Simulation summary

Crystal & Symmetry & Case & Theory & Remark & Heat of formation [eV atom⁻¹] \\
\hline
cubic FeCoPt6 & Fm-3m & 1:1 superlattice & PBEsol & - & -0.11 \\
orthorhombic Yb2PdPtSb2 & Pmn21 & 2:2 superlattice & PBEsol & - & -0.94 \\
trigonal Ru3AsP & P-3m1 & 2:2 superlattice & HSE06 & - & -0.46 \\
hexagonal HgP2 & P63/mmc & - & mBEEF & doubtful: it includes the strain energy of another functional's geometry & 0.10 \\
tetragonal CeIrSi & I41md & - & PBEsol & - & -0.88 \\
tetragonal Yb4Bi2O & I4/mmm & - & PBEsol & - & -1.75 \\
orthorhombic AgSbTe & Pnma & - & PET-OMat-S (machine-learned potential) & - & -0.05 \\
monoclinic K2CAs2 & C2/m & - & r2SCAN+D3(BJ) & - & -0.11 \\